Computed values

According to r2SCAN+rVV10, an inhibitor layer of p-toluidine (bound by toluidine → C7H8N* + ½ H2) on clean Ru(0001) (1.57 nm² supercell, coverage of 0.6 molecules/nm²) has an average C-Ru distance in the surface bonds of 2.24 Å, an average N-Ru distance in the surface bonds of 2.11 Å, an average Bader charge on each molecule's largest adsorbed fragment of -0.63 e and a change in the cell's dipole moment from the uninhibited surface (positive if its positive end points outward) of 0.61 e Å.